{"compound": "In2MoO6", "space_group": "P42/mnm", "system": "(001) surface, 4.8 Å film", "method": "PBEsol", "calculated smallest direct gap [eV]": 0.879}
{"compound": "FeSeTe", "space_group": "No. 31", "method": "PBE", "lattice constant a [Å]": 3.759, "lattice constant b [Å]": 5.022, "lattice constant c [Å]": 6.028, "density [g/cm³]": 7.659, "mean distance to the nearest neighbour [Å]": 2.452, "shortest distance between two atoms [Å]": 2.424}